DFT results

DFT (r2SCAN) predicts that an O atom (bonded to 1 In and 2 Ga; 2.74 Å from the defect) at interstitial H (charge -1; as H on metal; nearest metals Ga at 1.6 Å, Ga at 2.3 Å, In at 2.5 Å, Ga at 3.0 Å and Ga at 3.2 Å) in InGaZnO4 quenched into the amorphous state at 270 K ps⁻¹ (remark: not checked against measurements; a learned potential made the glass; usually not the lowest form at this charge; without the cell's charged background, about 0.2 eV higher per unit of positive charge; with the core hole its sign may differ) has a ΔE_B(O 1s, initial state) with respect to the pristine-film O average of 0.41 eV and an initial-state ΔBE(O 1s) vs. the same atom without the defect of -0.51 eV.
DFT (r2SCAN) gives an O atom (bonded to 3 Ga; 3.68 Å from the defect) at an O vacancy holding one H (charge -1; as H on metal; the missing O was bonded to 1 In, 2 Ga and 1 Zn; nearest metals Ga at 1.8 Å, In at 2.0 Å, In at 2.2 Å, Zn at 2.5 Å and In at 3.2 Å) in amorphous indium gallium zinc oxide with an atomic ratio of In:Ga:Zn = 1:2:1 (remark: not checked against measurements; a learned potential made the glass; the structure isn't a minimum in HSE06; metals trap two of the electrons, and in HSE06 such forms are almost never as stable as charge +1; without the cell's charged background, about 0.2 eV higher per unit of positive charge; with the core hole its sign may differ) a ΔE_B(O 1s, initial state) with respect to the pristine-film O average of -0.32 eV and an initial-state ΔBE(O 1s) vs. the same atom without the defect of -0.33 eV.